Calculated properties

* Cu replacing Ru at the coincidence interface between RuAl(110) and Ti(0001), one solute per 1.26 nm² of interface, lattice-matched at 10:18 surface cells with a 5.3° twist, mismatch strain of -2.2% and -4.2% taken up by Ti: r²SCAN (remark: not checked against measurements; an idealized interface, with no sites tried inside the Ti; the conductor would break within itself first) free-surface segregation energy from a substitutional site in bulk RuAl (negative if bound), solute on the RuAl fracture surface -0.53 eV